Computed values

HSE06 hybrid DFT run on trigonal intermetallic IrNi3Cu2 (space group P-3m1, trigonal) (remark: doubtful) finished: average volume per atom = 12 Å^3/atom
DFT (PBEsol) run on LaMnSi (space group P4/nmm), (100) surface, 8.0 Å film finished: surface energy = 1.3 J m⁻²